Simulation summary

ferroelectric orthorhombic hafnium(IV) oxide, neutral vacant Hf site (Va(Hf)), cell size N_atoms = 24 by AM05 (remark: doubtful: the moment doesn't fit the electron count, so bands are partly filled on this k-mesh) -> calculated largest eigenvalue gap in the neighborhood of the Fermi level 4.115 eV, calculated HOMO-LUMO energy gap ΔEHL 0.000 eV; vs observed: undoped HfO2 (phase not stated): band gap 6.07 eV
rhombohedral Fe6 Ge1 Li1 Si3 (space group R3m) by PBEsol -> calculated E_gap 0.00 eV